First-principles data

Formula & Space group & Theory & Remark & Result \\
\hline
monoclinic EuNiGe & P2₁/c, monoclinic & r²SCAN & - & states at the Fermi level per eV per atom of its element (Eu 5d) 0.26; states at the Fermi level per eV per atom of its element (Eu 4f) 0.78; states at the Fermi level per eV per atom of its element (Ni 3d) 0.30; states at the Fermi level per eV per atom of its element (Ge 4s) 0.020; states at the Fermi level per eV per atom of its element (Ge 4p) 0.27 \\
cubic K₂PtPuO₆ & Fm3̄m, cubic & r²SCAN & - & volume 13.5 Å³/atom \\
tetragonal SmRh₂B₂C & I4/mmm, tetragonal & r²SCAN & metallic, and in good metals electrons carry most of the heat & bulk over shear modulus 3.44; longitudinal sound speed 5.81 km/s; transverse sound speed 2.66 km/s; mean sound speed 3.00 km/s; Debye temperature 385 K; minimum lattice thermal conductivity 1.2 W/(m K) \\
monoclinic Rb₂PrUS₄ & P2/m, monoclinic & r2SCAN+rVV10 & - & volume 29.1 Å³/atom \\
V3Sb2S6 & P63/mcm & r²SCAN & - & nearest neighbours (V–S) 2.34 Å; nearest neighbours (Sb–S) 2.74 Å \\
tetragonal Sc₂ZrCuO & P4/mmm, tetragonal & r²SCAN & - & interband ε2 (0.5 eV) 18; interband ε2 (0.75 eV) 25; interband ε2 (1 eV) 28; interband ε2 (1.25 eV) 23; interband ε2 (1.5 eV) 20; interband ε2 (2 eV) 17 \\
trigonal Ba₃InTe₂O₉ & P3̄m1, trigonal & r²SCAN & - & formation energy -2.07 eV/atom \\
C16H12O & P-1 & r2SCAN+rVV10 & - & nearest neighbours (C–H) 1.08 Å; nearest neighbours (C–C) 1.34 Å; nearest neighbours (C–O) 1.36 Å \\
orthorhombic LaAgAu & Pmma, orthorhombic & r²SCAN & - & states at Fermi level with spin-orbit coupling 0.69 per eV per atom \\
orthorhombic WRh₂Cu & Pmmn, orthorhombic & r²SCAN & - & volume 13.6 Å³/atom \\
triclinic KPr(SO₄)₂ & P1̄, triclinic & r2SCAN shifted to the HSE06 gap & - & refractive index at 589 nm (at 24° from b) 1.66; refractive index at 589 nm (at 46° from a) 1.69; refractive index at 589 nm (at 45° from a) 1.69 \\
monoclinic NaSr₄Sb₃O₁₂ & P2₁/c, monoclinic & r²SCAN & - & bulk modulus 124 GPa \\
tetragonal PtCuAu₂ & P4/mmm, tetragonal & r²SCAN & - & volume 15.5 Å³/atom \\
trigonal Gd₂SnI₂ & P3̄m1, trigonal & r2SCAN+rVV10 shifted to the HSE06 gap & - & refractive index at 589 nm (across c) 1.54; refractive index at 589 nm (along c) 3.06 \\
tetragonal Cs₂KMg₂Br₇ & I4/mmm, tetragonal & r2SCAN+rVV10 & - & electron mass (in the ab plane) 0.34 m_e; electron mass (along c) 1.0 m_e \\
orthorhombic CsAgMnTe₂ & Cmme, orthorhombic & r2SCAN+rVV10 & - & volume 33.6 Å³/atom \\